{"compound": "orthorhombic perovskite BTO", "system": "(001) in-plane biaxial strain of +1.2%", "method": "PBE0", "calculated E_g [eV]": 4.34, "lab value": "unstrained BaTiO3 (P4mm): band gap 3.25 eV"}
{"compound": "rhombohedral ScZnInO4", "space_group": "R3m, no. 160", "system": "(11-20) in-plane biaxial strain of +2.25%", "method": "PBEsol", "calculated E_g [eV]": 1.60}
{"compound": "orthorhombic Pb2TiSnO6", "space_group": "Pmm2, no. 25", "system": "(001) in-plane biaxial strain of +0.75%", "method": "LDA", "calculated E_g [eV]": 2.14}
{"compound": "orthorhombic InAl2P3", "space_group": "Pmm2, no. 25", "system": "(010) in-plane biaxial strain of -1.2%", "method": "HSE06@PBE", "calculated E_g [eV]": 2.10}
{"compound": "tetragonal titanium dioxide", "space_group": "P42/nmc, no. 137", "method": "HSE06", "calculated E_g [eV]": 3.99, "lab value": "TiO2 (anatase, I41/amd): band gap 3.3 eV (approximate value)"}
{"compound": "rhombohedral InB3P4", "space_group": "R3m, no. 160", "system": "at 3 gigapascals", "method": "PBE", "calculated E_g [eV]": 0.00}
{"compound": "4H-silicon carbide", "system": "(0001) in-plane biaxial strain of +1%", "method": "GFN1-xTB (tight binding)", "calculated E_g [eV]": 2.45, "lab value": "unstrained SiC (4H, P63mc): band gap 3.26 eV (300 K)"}
{"compound": "triclinic Li2BiAsF12", "space_group": "P-1, no. 2", "system": "+0.5% [001] uniaxial strain", "method": "HSE06@PBE", "calculated E_g [eV]": 4.91}